Computed values

Sr3CaS4 (P4/mmm, no. 123) by DFT (r2SCAN) → lowest optical phonon at the zone centre (negative if imaginary) 64.52 cm⁻¹
MoF6 (Im-3m, no. 229), at 6 GPa by HSE06+D3 → lowest optical phonon at the zone centre (negative if imaginary) -121.8 cm⁻¹
Ti4MgSiC2 (P-6m2, no. 187) by DFT-PBEsol → lowest optical phonon at the zone centre (negative if imaginary) 86.88 cm⁻¹
UNi5 (F-43m) by LDA+SOC → lowest optical phonon at the zone centre (negative if imaginary) 88.77 cm⁻¹